Task: estimate the MS-PBEl result for FeIr2Pt [I-4m2].
Answer: net magnetization 0.9 μB per atom